HSE06 hybrid DFT run on Nb4CoAg2 (Cmmm) finished: mean density of states in a window of roughly ±0.4 eV centred on EF = 0.734 states/eV per atom, Voigt–Reuss–Hill shear modulus = 83.16 GPa, VRH Young's modulus = 216.0 GPa, max. Γ phonon freq. (computed cell) = 318.1 cm^-1, ΔE_mix vs. P6/mmm Nb₄Co₃ and P6/mmm Nb₄Ag₃ = 86.57 meV per atom, Poisson's ratio (Hill) = 0.299
TM run on BaCaZnIn (F4̄3m, cubic), Hf substituting for Ca, sublattice concentration 1/8 (remark: doubtful) finished: mean density of states in a window of roughly ±0.4 eV centred on EF = 0.707 states/eV per atom